Simulation summary

N(CH₃)₂ adsorbate on Ni₂Al₃(101̄1), Al-terminated / rev-vdW-DF2 / shortest N–Al bond length between adsorbate and surface: 2.06 Å / intramolecular C–H bond length of the adsorbed species: 1.10 Å / intramolecular C–N bond length of the adsorbed species: 1.48 Å